When CaZr2TeO8 (space group #65) is calculated with HSE06+BSE, the binding energy of the lowest zero-momentum exciton is 0.747 eV and the refractive index at 589 nm including excitonic effects is 2.052.
When Sr3Al2As3P (space group #5) (uniaxial [100] strain of +1.2%) is calculated with r2SCAN meta-GGA, the average volume per atom is 26.6 Å3/atom.
We ran HSE06 hybrid DFT on WCo2Ni (space group P4/mmm) and found that its computed band-gap energy is 0.00 eV.
We ran rVV10 on CaRe2O8 (calcium perrhenate) (space group #164) (constrained to the CaMn2O8 lattice) (remark: without LO-TO splitting) and found that its highest-frequency Γ mode without LO–TO splitting is 1009 cm-1.
When Ta2NbV3Mn6 (space group Cmmm) is calculated with GGA-PBEsol, the electronic density of states near the Fermi level (within about 0.4 eV) is 0.500 states/eV per atom.
When NbSn3S8 (space group #164) is calculated with HISS+SOC, the computed band-gap energy is 0.00 eV.
When Sc3Co (space group #194) (constrained to the Sc3Sn lattice) is calculated with GGA-PBEsol (remark: doubtful: the cells may be in different spin or electronic states, so their differences needn't come from the stated change), the electronic density of states near the Fermi level (within about 0.2 eV) is 1.689 states/eV per atom.
When La2Ni2AsSb (space group #38) is calculated with HSE06 hybrid DFT, the computed band-gap energy is 0.00 eV.
When ZnN6 (space group C2) is calculated with r2SCAN meta-GGA, the orientationally averaged effective hole mass (harmonic average) is 1.754 mₑ.
We ran GGA-PBEsol on BaScZn2Ge2 (space group P-3m1) and found that its ΔHf is -0.55 eV/atom.
We ran rMS-RPBEl on Ag2CdSiSe4 (space group #121) and found that its ΔHf is -0.28 eV/atom.
When Zr2RuSi2 (space group P4/mbm) is calculated with GGA-PBEsol, the bulk modulus B is 181 GPa.